DFT results

Q: What does DD-PBE0 + transition-state theory with r2SCAN prefactors give for oxygen vacancy in amorphous indium–gallium–zinc oxide (In:Ga:Zn atomic ratio 2:1:3) (sample-averaged value) (remark: a learned potential made the glass; not checked against measurements)?
A: The log10(D [cm²/s]) (q = +2, T = 100 °C) is -20.2, the log10(D [cm²/s]) (q = +2, T = 200 °C) is -16.2, the log10(D [cm²/s]) (q = +2, T = 300 °C) is -13.6 and the log10(D [cm²/s]) (q = +2, T = 400 °C) is -11.8.

Task: estimate the DD-PBE0 + transition-state theory with r2SCAN prefactors result for interstitial H in non-crystalline In-Zn oxide of metal ratio In:Zn = 1:2 (structure 5, 156 atoms per cell) (remark: a learned potential made the glass; the activation energy is too high, to judge by measurements).
Answer: log10(D [cm²/s]) (q = +1, T = 100 °C) -18.3, log10(D [cm²/s]) (q = +1, T = 200 °C) -14.6, log10(D [cm²/s]) (q = +1, T = 300 °C) -12.1 and log10(D [cm²/s]) (q = +1, T = 400 °C) -10.4

Task: estimate the HISS + transition-state theory with r2SCAN prefactors result for hydrogen interstitial (H_i) in amorphous Ga2O3 (structure 2, 180 atoms per cell) (remark: a learned potential made the glass; the activation energy is too high, to judge by measurements).
Answer: log10(D [cm²/s]) (q = +1, T = 100 °C) -18.3, log10(D [cm²/s]) (q = +1, T = 200 °C) -14.6, log10(D [cm²/s]) (q = +1, T = 300 °C) -12.3 and log10(D [cm²/s]) (q = +1, T = 400 °C) -10.6

Task: estimate the r2SCAN + transition-state theory result for O-site vacancy in 1:5 In:Zn amorphous oxide (cation atomic ratio) (structure 4, 150 atoms per cell) (remark: a learned potential made the glass; not checked against measurements; the highest saddle's energy is only estimated).
Answer: log10(D [cm²/s]) (q = +2, T = 100 °C) -16.4, log10(D [cm²/s]) (q = +2, T = 200 °C) -13.2, log10(D [cm²/s]) (q = +2, T = 300 °C) -11.2 and log10(D [cm²/s]) (q = +2, T = 400 °C) -9.8

Task: estimate the HSE06 (relaxed in HSE06) + transition-state theory with r2SCAN prefactors result for hydrogen interstitial (H_i) in amorphous InGaZnO4 (structure 5, 168 atoms per cell) (remark: a learned potential made the glass; the activation energy is too high, to judge by measurements).
Answer: log10 of the defect diffusion coefficient in cm²/s at 100 °C, with the Fermi level at the CBM and trapping at charge -1 -18.0, log10 of the defect diffusion coefficient in cm²/s at 200 °C, with the Fermi level at the CBM and trapping at charge -1 -14.7, log10 of the defect diffusion coefficient in cm²/s at 300 °C, with the Fermi level at the CBM and trapping at charge -1 -12.5 and log10 of the defect diffusion coefficient in cm²/s at 400 °C, with the Fermi level at the CBM and trapping at charge -1 -10.9

Task: estimate the HSE06 (relaxed in HSE06) + transition-state theory with r2SCAN prefactors result for O-site vacancy in 1:1 In:Ga amorphous oxide (cation atomic ratio) (structure 4, 180 atoms per cell) (remark: a learned potential made the glass; not checked against measurements; corrected for the glass's own relaxation).
Answer: log10 of the defect diffusion coefficient in cm²/s at 100 °C, with the Fermi level at the CBM and trapping at charge 0 -22.3, log10 of the defect diffusion coefficient in cm²/s at 200 °C, with the Fermi level at the CBM and trapping at charge 0 -17.8, log10 of the defect diffusion coefficient in cm²/s at 300 °C, with the Fermi level at the CBM and trapping at charge 0 -14.9 and log10 of the defect diffusion coefficient in cm²/s at 400 °C, with the Fermi level at the CBM and trapping at charge 0 -12.9

Q: What does DD-PBE0 + transition-state theory with r2SCAN prefactors give for H_i defect in amorphous In-Ga-Zn oxide, cation ratio In:Ga:Zn = 1:1:2 (structure 5, 162 atoms per cell) (remark: a learned potential made the glass; the activation energy is too high, to judge by measurements)?
A: The log10(D [cm²/s]) (q = +1, T = 100 °C) is -18.8, the log10(D [cm²/s]) (q = +1, T = 200 °C) is -15.1, the log10(D [cm²/s]) (q = +1, T = 300 °C) is -12.7 and the log10(D [cm²/s]) (q = +1, T = 400 °C) is -11.0.

Task: estimate the HISS + transition-state theory with r2SCAN prefactors result for an O vacancy in amorphous In-Ga-Zn oxide (In:Ga:Zn = 2:1:1) (171-atom sample no. 4) (remark: a learned potential made the glass; not checked against measurements; the highest saddle's energy is only estimated; corrected for the glass's own relaxation).
Answer: log10(D [cm²/s]) (q = +2, T = 100 °C) -16.4, log10(D [cm²/s]) (q = +2, T = 200 °C) -13.3, log10(D [cm²/s]) (q = +2, T = 300 °C) -11.3 and log10(D [cm²/s]) (q = +2, T = 400 °C) -10.0

Task: estimate the r2SCAN + transition-state theory result for interstitial H in amorphous Ga-Zn oxide (Ga:Zn = 1:1) (162-atom sample no. 7) (remark: a learned potential made the glass; the activation energy is too high, to judge by measurements).
Answer: log10 of the defect diffusion coefficient in cm²/s at 100 °C, with the Fermi level at the CBM and trapping at charge -1 -18.6, log10 of the defect diffusion coefficient in cm²/s at 200 °C, with the Fermi level at the CBM and trapping at charge -1 -15.0, log10 of the defect diffusion coefficient in cm²/s at 300 °C, with the Fermi level at the CBM and trapping at charge -1 -12.6 and log10 of the defect diffusion coefficient in cm²/s at 400 °C, with the Fermi level at the CBM and trapping at charge -1 -11.0

Task: estimate the DD-PBE0 + transition-state theory with r2SCAN prefactors result for oxygen vacancy in amorphous indium–gallium–zinc oxide (In:Ga:Zn atomic ratio 1:1:4) (structure 3, 156 atoms per cell) (remark: a learned potential made the glass; not checked against measurements; the highest saddle's energy is only estimated).
Answer: log10(D [cm²/s]) (q = +2, T = 100 °C) -20.9, log10(D [cm²/s]) (q = +2, T = 200 °C) -16.8, log10(D [cm²/s]) (q = +2, T = 300 °C) -14.2 and log10(D [cm²/s]) (q = +2, T = 400 °C) -12.3

Q: What does HSE06 + transition-state theory with r2SCAN prefactors give for O-site vacancy in 2:1 In:Ga amorphous oxide (cation atomic ratio) (structure 3, 180 atoms per cell) (remark: a learned potential made the glass; not checked against measurements)?
A: The log10(D [cm²/s]) (q = +2, T = 100 °C) is -17.4, the log10(D [cm²/s]) (q = +2, T = 200 °C) is -13.7, the log10(D [cm²/s]) (q = +2, T = 300 °C) is -11.3 and the log10(D [cm²/s]) (q = +2, T = 400 °C) is -9.6.

Task: estimate the HSE06 + transition-state theory with r2SCAN prefactors result for oxygen vacancy in amorphous indium–gallium–zinc oxide (In:Ga:Zn atomic ratio 4:2:3) (structure 6, 168 atoms per cell) (remark: a learned potential made the glass; not checked against measurements; corrected for the glass's own relaxation).
Answer: log10(D [cm²/s]) (q = +2, T = 100 °C) -17.6, log10(D [cm²/s]) (q = +2, T = 200 °C) -13.9, log10(D [cm²/s]) (q = +2, T = 300 °C) -11.7 and log10(D [cm²/s]) (q = +2, T = 400 °C) -10.2